{"compound": "HfTa₂C₂", "space_group": "Immm, no. 71", "method": "LDA", "density of states within about 0.4 eV of the Fermi level [states/eV per atom]": 0.314}